* SiH2(NHtBu)2 adsorbed on amorphous SiO2 with 4.1 OH per nm², not dissociated, surface concentration 0.69E14 cm-2: HSE06-D3//r²SCAN+rVV10 (remark: the same calculation in r2SCAN+rVV10 missed its lab check; one small patch, and a learned potential made the glass; the surface is metastable, as it has a lower form) adsorption energy (negative if bound) -1.38 eV
* MgCp2 adsorbed on chlorinated monoclinic HfO2(-111), with 2.3 terminal Cl and 6.9 bridging Cl per nm², coverage 0.76 per nm², intact: HSE06-D3//r²SCAN+rVV10 (remark: not checked against measurements) adsorption energy (negative if bound) -0.60 eV
* aniline adsorbed on Si(111), with one Cl on each top Si atom, coverage 0.87 per nm², intact: r²SCAN+rVV10 (remark: not checked against measurements) adsorption energy (negative if bound) -0.40 eV
* atomic Cl adsorbed on fluorinated α-Al2O3(0001), with 5.1 terminal F and 5.1 bridging F per nm², 0.73/nm² coverage: HSE06-D3//r²SCAN+rVV10 (remark: not checked against measurements) adsorption energy (negative if bound) -0.42 eV, adsorption energy E$_{ads}$, with ½ E(Cl$_2$) as the adsorbate reference 0.90 eV